First-principles data

When Ta(NMe2)5 adsorbed on Si(100)-(2×1), with one OH and one H on each dimer, and every OH on the same side of the row (not dissociated, surface concentration 0.85E14 cm-2) is calculated with ωB97M-V//r2SCAN+rVV10 (remark: not checked against measurements), the adsorption energy, negative when adsorption is favourable is -1.08 eV.